{"compound": "AlBa2Si", "space_group": "Amm2, orthorhombic", "method": "r2SCAN", "magnetisation [T]": 0.064, "spin polarisation at Fermi level [%]": -16}
{"compound": "BaAu2SnS4", "space_group": "C2221", "method": "r2SCAN+rVV10", "shear modulus [GPa]": 15.5, "Young's modulus [GPa]": 40.8, "Poisson ratio": 0.32, "density [g/cm³]": 6.40, "hydrostatic bulk modulus [GPa]": 34.4, "universal anisotropy index": 0.69, "expt.": "density = 6.34 g/cm³ (orthorhombic, calculated from lattice parameters)"}
{"compound": "Mn7O24P6", "space_group": "P-1, triclinic", "method": "r2SCAN+U shifted to the HSE06 gap", "calculated onset above band gap [eV]": 0.24, "onset of direct absorption at 10 per μm [eV]": 2.92, "direct absorption at 589 nm [per μm]": 2.6, "efficiency of an ideal solar cell 0.5 μm thick by direct absorption [%]": 18.6}
{"compound": "H6MgO6Sr2", "space_group": "P2_1/c, monoclinic", "method": "r2SCAN", "electrons per atom (filled shells, O 2p)": 5.2, "band centre from the valence band top (filled shells, O 2p) [eV]": -1.82, "electrons per atom (filled shells, H 1s)": 0.3, "band centre from the valence band top (filled shells, H 1s) [eV]": -4.73}
{"compound": "S4TaZr", "space_group": "P2/m, monoclinic", "method": "r2SCAN+rVV10", "states at Fermi level with spin-orbit coupling [per eV per atom]": 0.36, "cohesive energy with spin-orbit coupling [eV/atom]": 5.79}
{"compound": "CaGe2PtRu", "space_group": "I-4m2, tetragonal", "method": "r2SCAN", "electrons per atom (filled shells, Ge 4p)": 3.0, "band centre from the Fermi level (filled shells, Ge 4p) [eV]": -3.91}
{"compound": "FeNiSiV", "space_group": "F-43m, cubic", "method": "r2SCAN", "electrons per atom (filled shells, V 3d)": 4.0, "band centre from the Fermi level (filled shells, V 3d) [eV]": -2.66, "electrons per atom (filled shells, Fe 3d)": 7.0, "band centre from the Fermi level (filled shells, Fe 3d) [eV]": -2.59, "electrons per atom (filled shells, Ni 3d)": 8.9, "band centre from the Fermi level (filled shells, Ni 3d) [eV]": -2.90}
{"compound": "LaMg4", "space_group": "Immm, orthorhombic", "method": "r2SCAN", "nearest neighbours (Mg–Mg) [Å]": 3.02, "nearest neighbours (La–La) [Å]": 3.46}
{"compound": "W2Rh2Pt", "space_group": "C2/c", "method": "r2SCAN", "field gradient Vzz (W) [×10²¹ V/m²]": -5.31, "field gradient's asymmetry (W)": 0.97, "field gradient Vzz (Rh) [×10²¹ V/m²]": 2.07, "field gradient's asymmetry (Rh)": 0.86}
{"compound": "MgBr2", "space_group": "R-3m", "method": "r2SCAN+rVV10", "energy above hull [meV/atom]": 0.0, "cohesive energy [eV/atom]": 3.30, "density [g/cm³]": 3.84, "expt.": "MgBr2 (P-3m1): cohesive energy = 3.12 eV per atom (heats of formation); MgBr2 (trigonal, P-3m1): density = 3.72 g/cm³"}
{"compound": "CrHfNa2S4", "space_group": "P2/m, monoclinic", "method": "HSE06", "calculated band gap [eV]": 0.94}
{"compound": "Hf2MgZr3", "space_group": "P4/mmm, tetragonal", "method": "r2SCAN", "unscreened plasma energy of free electrons [eV]": 3.91, "least unscreened plasma energy over polarisations [eV]": 2.97, "lowest plasmon [eV]": 16.04, "plasmonic quality −ε1/ε2 at 633 nm": 0.21, "sunlight absorbed by an opaque piece [%]": 38, "daylight through a 10 nm film [%]": 23}